Simulation summary

triclinic La4Zr3O12 (P-1) by r2SCAN => bulk modulus 149 GPa
KLiPO3F·H2O (P21/c) by r2SCAN => bulk modulus 34 GPa
Mg2ZrIr3 (Cmmm) by r2SCAN => bulk modulus 176 GPa
tetragonal MnPd6Au (P4/mmm) by r2SCAN => bulk modulus 169 GPa
BaGeP (P21/m) by r2SCAN+rVV10 => bulk modulus 37 GPa
monoclinic Ba2GdCl7 (P2_1/c) by r2SCAN+rVV10 => bulk modulus 36 GPa
triclinic C28H28CoN2O12 (P-1) by r2SCAN+rVV10 => bulk modulus 25 GPa
trigonal LaMgRh2Ga2 (P-3m1) by r2SCAN => bulk modulus 101 GPa
tetragonal CaTiRh (P4/nmm) by r2SCAN => bulk modulus 59 GPa
monoclinic Sc4W2In3C3 (C2/c) by r2SCAN => bulk modulus 126 GPa
monoclinic La7IrPt4 (Cm) by r2SCAN => bulk modulus 58 GPa
cubic Zr4Rh7Sn6 (Im-3m) by r2SCAN => bulk modulus 162 GPa
tetragonal SrCa4Mg (P4/mmm) by r2SCAN => bulk modulus 18 GPa
rhombohedral Ca3Ni2Al7 (R-3m) by r2SCAN => bulk modulus 75 GPa
rhombohedral Sc4Ni2PdCu (R-3m) by r2SCAN => bulk modulus 112 GPa
tetragonal Nb5VMn4 (P4/mmm) by r2SCAN => bulk modulus 212 GPa